Simulation summary

Crystal; Method; Remark; Adsorption energy of the adatom attached to the step from the lower terrace, free-atom reference (negative = bound) [eV]
single Al adatom at an A-type step on Al(111) with Cu in every other edge site; DFT (PBEsol); "the same calculation in r2SCAN+rVV10 missed its lab check on metal adatoms; the added element's arrangement is assumed"; -3.674
single Pt adatom at an A step (with a square microfacet) of Ti(0001); DFT (PBEsol); the same calculation in r2SCAN+rVV10 missed its lab check on metal adatoms; -8.363
single Co adatom at an A step (with a square microfacet) of Pd(111); r2SCAN+rVV10; "this method missed its lab check on metal adatoms; the adatom is metastable, as it's lower once it enters or rearranges the surface; the slab's magnetism may be an artefact"; -4.638
adsorbed Ni monomer at a type-B step (triangular microfacet) on Cu(111); RPBE; the same calculation in r2SCAN+rVV10 missed its lab check on metal adatoms; -3.295
single Bi adatom at an A step (with a square microfacet) of Pt(111); RPBE; the same calculation in r2SCAN+rVV10 missed its lab check on metal adatoms; -4.325
single Au adatom at an A step (with a square microfacet) of Os(0001); r2SCAN+rVV10; this method missed its lab check on metal adatoms; -4.609
single Mn atom adsorbed at a close-packed step of Ir(100); r2SCAN+rVV10; this method missed its lab check on metal adatoms; -5.139
single Mo adatom at an A step (with a square microfacet) of Mg(0001); RPBE; "the same calculation in r2SCAN+rVV10 missed its lab check on metal adatoms; the adatom is metastable, as it's lower once it enters or rearranges the surface"; -2.318